First-principles data

PdPtB in P2/m, #10, (001) plane strained biaxially by +1.5% by DFT-r2SCAN -> D(E) averaged from about 0.2 eV below to about 0.2 eV above EF 0.264 states/eV per atom, strain energy 3.258 meV/atom, mean biaxial stress (tension positive) 2.443 GPa